Task: estimate the HSE06 on r2SCAN geometries result for Li_Zn at the ISF on the (111) plane in cubic ZnS (zinc(II) sulfide) in F-43m (q = -1) (remark: not checked against measurements).
Answer: dopant segregation energy at the site closest to the fault plane, taken from the side of the polar fault with the lower dopant energy, negative values meaning segregation is favored 0.008 eV and dopant segregation energy at the most favorable site near the fault, taken from the side of the polar fault with the lower dopant energy, negative values meaning segregation is favored -0.004 eV

Task: estimate the r²SCAN result for GaN (P63mc) with Cl on 2.78% of the N sites (1.2×10²¹ cm⁻³) (periodic array of neutral dopants, at the undoped r2SCAN lattice, no spin-orbit coupling) (remark: the same calculation in HSE06 missed its lab check; the Fermi level is uncertain).
Answer: height of the Fermi level above the valence band top 4.022 eV and doping-induced increase in optical bandgap 1.997 eV

Q: What does r2SCAN+rVV10//rev-vdW-DF2 give for the reaction cod* → cyclo[CH2CH2CHCHCH2CHCHCH]* + H* on Rh(100) (cod: 1,5-cyclooctadiene) (remark: not checked against measurements)?
A: The ΔE_rxn (species adsorbed separately) is -0.64 eV.

Task: estimate the r²SCAN result for an O atom (bonded to 2 In and 2 Zn; 2.96 Å from the defect) at an O vacancy with one H 2.2 Å away (charge -1; as H on metal; the missing O was bonded to 4 Zn; the metals nearest to the vacant site are Zn at 1.6 Å, Zn at 1.6 Å, Zn at 1.9 Å, Zn at 2.3 Å and Zn at 3.4 Å) in amorphous In-Zn-O with In:Zn = 1:5 (remark: not checked against measurements; a learned potential made the glass; it may ionize in a larger cell; metals trap two of the electrons, and in HSE06 such forms are almost never as stable as charge +1; without the cell's charged background, about 0.2 eV higher per unit of positive charge; with the core hole its sign may differ).
Answer: initial-state ΔBE(O 1s) vs. the O mean in the defect-free film 0.09 eV and O 1s binding energy shift in the initial-state approximation, relative to the same atom without the defect -0.05 eV

Q: What does RPBE give for an ordered alloy formed by replacing 1 out of every 16 Cu atoms with Pt in Cu (copper) in Fm-3m (neutral Im-3m Cu15Pt cell)?
A: The lattice constant a_avg expressed for the parent unit cell is 3.698 Å.

Q: What does LAK on r2SCAN geometries give for an O atom (bonded to 1 In and 3 Zn at 1.92 to 2.16 Å) in amorphous In-Zn-O with In:Zn = 1:1 (pristine structure from quench run 6) (remark: such values missed their lab check; a learned potential made the glass)?
A: The electric quadrupole coupling constant C_Q of the O-17 nucleus is -1.71 MHz.

Q: What does r2SCAN + transition-state theory with a kT/h prefactor give for a three-Ga-backed N dangling-bond trap near the HfO2-on-GaN(0001) interface (1.2 Å into the GaN from interface 2, the N face, (000-1), of GaN against HfO2, total charge 0, reaction: N-H → bare N + H on a nearby anion) (remark: one path at one site in one model; not checked against measurements)?
A: The decadic logarithm of the forward rate constant in 1/s, corrected for zero-point energy, at 125 °C is -9.6, the decadic logarithm of the forward rate constant in 1/s, corrected for zero-point energy, at 400 °C is -0.2, the log10(k_reverse [s⁻¹]) at 125 °C, incl. ZPE is 9.3 and the log10(k_reverse [s⁻¹]) at 400 °C, incl. ZPE is 11.0.

Q: What does ωB97M-V//r2SCAN+rVV10 give for the reaction SH* → S* + H* (decomposition of an adsorbed fragment; the group's H moves to a surface As atom that is three or more bonds from its site, and its S atom bonds to a surface In atom that is two bonds from its site) at two bonded surface atoms (In-SH and As-H) on otherwise clean InAs(110) surface (periodic surface cell, 1.57 nm²) (remark: not checked against measurements)?
A: The energy of the products relative to the reactants is 1.14 eV and the reaction energy for forming the product at the most favourable site found is 0.90 eV.